| Formula | Space group | Case | Theory | Density of states within about 0.4 eV of the Fermi level [states/eV per atom] |
|---|---|---|---|---|
| ScYCSe | P63mc, #186 | neutral vacant Se site (Va_Se), supercell size: 32 atoms | r²SCAN | 0.238 |